{"formula": "Hf₄Zr₂C₃N₃", "sg": "C2/m, No. 12", "xc": "GGA-PBE", "mean density of states in a window of roughly ±0.4 eV centred on E_F [states/eV per atom]": 0.276}
{"formula": "NbMoSSe₃", "sg": "P3m1, No. 156", "case": "tantalum-for-niobium substitution (TaNb) (next to 3 S and 3 Se), dopant: Ta, 16.7%", "xc": "r²SCAN+D3(BJ)", "unit-cell edge length a [Å]": 3.345, "lattice constant c [Å]": 25.52, "average distance from the dopant site to its 6 nearest neighbors [Å]": 2.517, "relative change in volume per atom [%]": 0.018}
{"formula": "AlGa₇Te₄Se₄", "case": "ultrathin sheet", "xc": "GGA-PBEsol", "computed E_gap [eV]": 1.17}
{"formula": "Si3C2", "sg": "Cm", "xc": "GFN1-xTB (tight binding)", "volume per atom [Å^3/atom]": 13.1}
{"formula": "Mn₂SbBi", "sg": "P6̄m2, No. 187", "xc": "GGA-PBE", "unit-cell edge length a [Å]": 4.192, "lattice constant c [Å]": 5.697, "calculated density [g cm⁻³]": 8.437, "average nearest-neighbour interatomic distance [Å]": 2.780, "smallest interatomic separation [Å]": 2.751}
{"formula": "SnC", "sg": "P6₃mc, No. 186", "case": "boron-for-carbon substitution (BC) (site 2 of 3), 1 of 24 replaced", "xc": "GGA-PBEsol", "remark": "doubtful", "computed largest energy gap near the Fermi level [eV]": 0.563}
{"formula": "NdYTa2O8", "sg": "P2", "xc": "r²SCANh", "maximum site-projected spin moment [μ_B]": 2.688}
{"formula": "BeFeNiSi", "case": "slab model of the (110) surface, around 8 Å in thickness", "xc": "WC", "remark": "doubtful: a missing or small moment may come from starting with too little spin, or none", "mean density of states in a window of roughly ±0.2 eV centred on E_F [states/eV per atom]": 0.687}
{"formula": "ordered Mg₀.₇₅Zn₀.₂₅O", "case": "slab model of the (100) surface, around 8 Å in thickness", "xc": "HSE06@PBE", "ionisation energy [eV]": 6.24}
{"formula": "(101̄0) Cd₃MgZn₂O₆ surface", "sg": "P31m, No. 157", "case": "film 10.1 angstroms in thickness", "xc": "r²SCAN", "electron affinity [eV]": 4.62}
{"formula": "SnPt₂Se₆", "sg": "C2/m, No. 12", "case": "ultrathin sheet, 1 monolayer", "xc": "GGA-PBE", "electron affinity [eV]": 4.32}
{"formula": "(100) KNi₂Se₂ surface", "sg": "I4/mmm, No. 139", "case": "film 7.7 angstroms in thickness", "xc": "r²SCAN", "mean density of states in a window of roughly ±0.2 eV centred on E_F [states/eV per atom]": 0.965}